[optB88-vdW//rev-vdW-DF2] Al(CH₃)₂I adsorbate on Al/Cu-terminated η2-CuAl(001) slab (axes b < c < a) (remark: the same calculation in rev-vdW-DF2 missed its lab check on binding energies): adsorption Gibbs free energy ΔG_ads(T, p) at T = 200 °C and p = 10 Pa, harmonic approximation = -0.37 eV, adsorption Gibbs free energy ΔG_ads(T, p) at T = 300 °C and p = 10 Pa, harmonic approximation = -0.09 eV, adsorption Gibbs free energy ΔG_ads(T, p) at T = 400 °C and p = 10 Pa, harmonic approximation = 0.19 eV
[optB88-vdW//rev-vdW-DF2] Hdmap adsorbed on Al-terminated Ni2Al3(10-11), Hdmap: 1-dimethylamino-2-propanol (remark: the same calculation in rev-vdW-DF2 missed its lab check on binding energies): adsorption Gibbs free energy ΔG_ads(T, p) at T = 200 °C and p = 10 Pa, harmonic approximation = 0.03 eV, adsorption Gibbs free energy ΔG_ads(T, p) at T = 300 °C and p = 10 Pa, harmonic approximation = 0.32 eV, adsorption Gibbs free energy ΔG_ads(T, p) at T = 400 °C and p = 10 Pa, harmonic approximation = 0.61 eV
[optB88-vdW//rev-vdW-DF2] Al(MeCp)Cl2 adsorbed on Al-terminated D023-ZrAl3(110) (remark: the same calculation in rev-vdW-DF2 missed its lab check on binding energies): adsorption Gibbs free energy ΔG_ads(T, p) at T = 200 °C and p = 10 Pa, harmonic approximation = -1.02 eV, adsorption Gibbs free energy ΔG_ads(T, p) at T = 300 °C and p = 10 Pa, harmonic approximation = -0.74 eV, adsorption Gibbs free energy ΔG_ads(T, p) at T = 400 °C and p = 10 Pa, harmonic approximation = -0.47 eV
[r2SCAN+rVV10//rev-vdW-DF2] adsorbed IrF₅ on Ir(100) (remark: the same calculation in rev-vdW-DF2 missed its lab check on binding energies): adsorption Gibbs free energy ΔG_ads(T, p) at T = 200 °C and p = 10 Pa, harmonic approximation = -3.29 eV, adsorption Gibbs free energy ΔG_ads(T, p) at T = 300 °C and p = 10 Pa, harmonic approximation = -2.99 eV, adsorption Gibbs free energy ΔG_ads(T, p) at T = 400 °C and p = 10 Pa, harmonic approximation = -2.70 eV
[rev-vdW-DF2] CH3CH2CH3 adsorbed on Al-terminated NiAl(100) (remark: this method missed its lab check on binding energies): adsorption Gibbs free energy ΔG_ads(T, p) at T = 200 °C and p = 10 Pa, harmonic approximation = 0.77 eV, adsorption Gibbs free energy ΔG_ads(T, p) at T = 300 °C and p = 10 Pa, harmonic approximation = 0.98 eV, adsorption Gibbs free energy ΔG_ads(T, p) at T = 400 °C and p = 10 Pa, harmonic approximation = 1.18 eV
[RPBE//rev-vdW-DF2] adsorbed Al(CH₃)F₂ on Rh(100) (remark: the same calculation in rev-vdW-DF2 missed its lab check on binding energies; some starts fell apart, so it may be short-lived): adsorption Gibbs free energy ΔG_ads(T, p) at T = 200 °C and p = 10 Pa, harmonic approximation = 0.76 eV, adsorption Gibbs free energy ΔG_ads(T, p) at T = 300 °C and p = 10 Pa, harmonic approximation = 1.01 eV, adsorption Gibbs free energy ΔG_ads(T, p) at T = 400 °C and p = 10 Pa, harmonic approximation = 1.25 eV
[r2SCAN+rVV10//rev-vdW-DF2] atomic F on the mixed Co/Si-terminated CoSi₂(110) surface (remark: the same calculation in rev-vdW-DF2 missed its lab check on binding energies): adsorption Gibbs free energy ΔG_ads(T, p) at T = 200 °C and p = 10 Pa, harmonic approximation = -3.97 eV, adsorption Gibbs free energy ΔG_ads(T, p) at T = 300 °C and p = 10 Pa, harmonic approximation = -3.76 eV, adsorption Gibbs free energy ΔG_ads(T, p) at T = 400 °C and p = 10 Pa, harmonic approximation = -3.55 eV
[rev-vdW-DF2] Al(CH₃CH(CH₂)CH₃)2Cp/RuAl(110) (Al/Ru termination) (remark: this method missed its lab check on binding energies; an adsorbate's ring lies on the surface, and has nearly left its metal): adsorption Gibbs free energy ΔG_ads(T, p) at T = 200 °C and p = 10 Pa, harmonic approximation = -1.86 eV, adsorption Gibbs free energy ΔG_ads(T, p) at T = 300 °C and p = 10 Pa, harmonic approximation = -1.50 eV, adsorption Gibbs free energy ΔG_ads(T, p) at T = 400 °C and p = 10 Pa, harmonic approximation = -1.15 eV